| crystal | system | method | remark | ionization potential [eV] |
|---|---|---|---|---|
| 1T-SnSSe | atomically thin sheet, 4L | HSE | doubtful: the run may have ended in a false, metastable or unconverged electronic or spin state | 6.8 |